r²SCAN predicts that Cs₂LiMn(CN)₆ [Fm3̄m] has a formation energy from the elements of -0.21 eV atom⁻¹.